DFT results

| Compound | System | Method | Remark | Result |
|---|---|---|---|---|
| loss of one H atom from adsorbed CH2 to the surface, forming CH* and H*, on Si-terminated Mo3Si(110) | - | RPBE//rev-vdW-DF2 | not checked against measurements | reaction energy (each species adsorbed separately) 0.45 eV |
| reaction of H2O2 with VO(OH)2–OVO(OH)2 (model compound for V2O5) in water that cleaves the V–O linkage but not the reagent's O–O bond | pathway with the entering group first bound to the metal, at 1 M etchant with 3 more explicit waters | ωB97M-V/SMD//B3LYP-D4 | this method missed its lab check; in ωB97M-V/SMD it lies below a neighboring minimum, so is no barrier from that side; includes the metal's uptake of water; the metal may hold too few waters; forms with a further bridge, which can be much lower, were left out | Gibbs energy of the second transition state relative to the separated reactants (H transfer, 25 °C) 37.8 kJ/mol |